First-principles data

1. amorphous InGaZnO4 of low density (4.75 g/cm³), Zn atom (neighbours O at 1.88, 1.96, 1.99 and 2.03 Å; nearest metal Zn at 2.73 Å), defect-free, quenched sample 6: r²SCAN ΔSCF (remark: not checked against measurements; a learned potential made the glass) Zn 2p core-level binding energy shift relative to the Zn average in the defect-free film -0.28 eV